HSE06 predicts that half-Heusler ZrIrAs (temperature: 300) has a lattice thermal conductivity along the c axis at room temperature (BTE, HSE06) of 15.74 W/mK.
r2SCAN+rVV10 predicts that the CsAuTe(012) surface (space group Pmma) has a specific surface energy of 0.28 J m⁻².
r2SCAN gives wurtzite LiBr (space group P63mc) a magnetic moment per atom of 0.00 μB per atom.
derived from AMSET without the carriers' screening of phonons (r2SCAN's bands fitted to HSE06's, with spin-orbit coupling), and from the phonons' Boltzmann equation (r2SCAN+rVV10) gives ZnBe2Te3 (space group Cc) a ZT at optimal n-type doping (T = 300 K, calculated κL) of 0.0273.
r2SCAN gives BiIrS (space group P213) an ε_elec from r2SCAN of 19.36.
r2SCANh predicts that InAl2P3 (space group Imm2) has a calculated minimum direct energy gap of 2.44 eV, a calculated Eg^SOC of 2.30 eV, a D_calc of 3.29 g/cm^3 and an E_hull (compound itself excluded from the hull) of 6 meV per atom.
Boltzmann equation in r2SCAN+rVV10, with Li's mass set to 107.9 gives Li2SnSeS2 (space group Cmc21) (temperature: 300, mass of: Li, mass: 107.9) an average lattice thermal conductivity at room temperature (BTE, r2SCAN) with the atomic mass of one element changed of 2.70 W/mK, a phonon thermal conductivity κph in the highest-κ direction at room temperature, from the Boltzmann equation with r2SCAN and a modified mass for one element of 2.91 W/mK, a minimum over directions of the lattice thermal conductivity κl at room temperature from r2SCAN Boltzmann transport with mass substitution on one element of 2.59 W/mK, a lattice thermal conductivity anisotropy κ_max/κ_min at room temperature with one element's mass changed (BTE, r2SCAN) of 1.12, an isotopically pure average lattice thermal conductivity at room temperature (r2SCAN, BTE, one element's mass changed) of 2.79 W/mK and a mean phonon Γ/ω at room temperature (r2SCAN BTE, atomic mass of one species altered) of 2.30 %.
Boltzmann equation in r2SCAN predicts that Nd3GaTe2 (space group C2/m) (temperature: 300) has a mean fractional phonon linewidth at room temperature from r²SCAN Boltzmann transport calculations of 0.55 % and a r2SCAN BTE coherent share of κ_lat at room temperature of 2.93 %.
Boltzmann equation in r2SCAN gives MgGeN2 (space group I-42d) a r2SCAN BTE coherent share of κ_lat at room temperature of 1.00 %, a κph anisotropy ratio (max/min, 300 K, r2SCAN-BTE) of 1.08, a r2SCAN BTE phonon thermal conductivity κph in the direction of poorest heat conduction at room temperature of 65.59 W/mK, a mean fractional phonon linewidth at room temperature from r²SCAN Boltzmann transport calculations of 0.40 % and a r2SCAN direction-averaged lattice thermal conductivity κL at room temperature of 67.4 W/mK.
HSE06 gives CaGd4ON4 (space group I4/m) (temperature: 300) (remark: without scattering by spins) a lattice thermal conductivity along the most conductive direction at room temperature from the Boltzmann transport equation with HSE06 of 7.77 W/mK, a directionally averaged lattice thermal conductivity κL of the isotopically pure crystal at room temperature from the HSE06 phonon BTE of 7.38 W/mK, a lattice contribution to the a-axis thermal conductivity at room temperature (HSE06 + BTE) of 7.10 W/mK, a lattice contribution to the thermal conductivity along b at room temperature (Boltzmann transport, HSE06 hybrid functional) of 7.10 W/mK and a lattice thermal conductivity along the c axis at room temperature (BTE, HSE06) of 7.77 W/mK.
AMSET without the carriers' screening of phonons (r2SCAN's bands fitted to HSE06's, with spin-orbit coupling) predicts that LiInS2 (space group Pna21) has an n-type carrier mobility at 600 K computed with AMSET of 28 cm²/(V s), an AMSET-calculated power factor (PF) at 600 K, maximised over electron concentration of 2.7 μW/(cm K²), an n-type Seebeck coefficient S (10¹⁹ cm⁻³, 600 K, AMSET) of -244 μV K⁻¹, a maximum n-type thermoelectric figure of merit at 600 K for an assumed κL of 0.14, an AMSET-calculated n-type mobility at 600 K along the axis with the second-highest mobility of 28 cm²/(V s) and a Fröhlich scattering rate for electrons in the pristine material at 600 K of 165.7 per ps.
r2SCAN gives Cu2SnSe2S (space group Cc) a heat of formation of -0.37 eV atom⁻¹.
r2SCAN, of the electrons alone, at long wavelengths gives Ti2SnO6 (space group P-31m) an optical birefringence of 0.273 and a refractive index of 2.378.
r2SCAN+DMFT at 600 K predicts that orthorhombic LaTiO3 (double counting: following, kelvin: 600) has a relative DMFT spectral weight of the magnetic ions at the poorer gap edge (taken as 0 for no gap or a gap set by a wide band) of 0.00 %.
DD-RSH-CAM with spin-orbit coupling gives Y2SeO6 (space group P212121) a calculated energy band gap of 6.20 eV.
HSE06 predicts that Ba4P2O (space group Cmce) has a calculated minimum direct energy gap of 1.59 eV.
Boltzmann equation in r2SCAN gives Sr2GaTaO6 (space group I4/m) a r2SCAN BTE coherent share of κ_lat at room temperature of 12.40 %, a κph anisotropy ratio (max/min, 300 K, r2SCAN-BTE) of 1.21, a r2SCAN BTE phonon thermal conductivity κph in the direction of poorest heat conduction at room temperature of 4.16 W/mK, a mean fractional phonon linewidth at room temperature from r²SCAN Boltzmann transport calculations of 3.10 % and a r2SCAN direction-averaged lattice thermal conductivity κL at room temperature of 4.4 W/mK.
r2SCAN gives Hf3Zr2N4 (space group C2/m) a heat of formation of -1.73 eV atom⁻¹.
HSE06 predicts that Sr2Ca2Sb2O (space group I4/mmm) has a highest Γ-point phonon frequency without LO–TO splitting (HSE06) of 299 1/cm, a Raman scattering efficiency of the strongest peak above 50 cm⁻¹ (HSE06) of 260.5 10⁻⁹ per cm and steradian, a total Raman scattering efficiency above 50 cm⁻¹ (HSE06, LO modes excluded) of 526.0 10⁻⁹ per cm and steradian, an area of the dominant Raman line normalised to that of the whole spectrum, from the HSE06 hybrid functional of 50 % and a wavenumber of the most intense Raman band calculated with HSE06 of 121 1/cm.
r2SCANh predicts that La3Ga5SnO14 (space group P321) has a magnetic moment per atom of 0.00 μB per atom.
G0W0@r2SCAN gives NaInS2 (space group R-3m) a p-type Fermi surface complexity factor Nv*K* from G0W0 of 13.1, a single-shot GW effective mass of holes in the lightest direction of 0.64 m_0, a G0W0 hole effective mass along the heaviest direction of 4.80 m_0, an assured Fermi surface complexity factor for holes from G0W0 of 13.1 and an assured valence-band density of states effective mass in the G0W0 approximation of 4.97 m_0.
linear response in r2SCAN gives Sc3Mg2Zr (space group P4/mmm) an electron-phonon coupling parameter λel-ph of 0.42.
r2SCAN predicts that the RbCO2N4(021) surface (space group C2/c) has a specific surface energy of 0.17 J m⁻².
r2SCAN predicts that GaAl3O6 (space group P-1) has a B0 of 199 GPa.